monoclinic Mg₄₈Si₃₄O₈₅(OH)₆₂ (space group Pm) by GGA-PBE → heat of formation -2.26 eV atom⁻¹; vs expt.: formation enthalpy -70905 kJ/mol (antigorite, 298 K, natural sample B, slight iron content, drop solution calorimetry)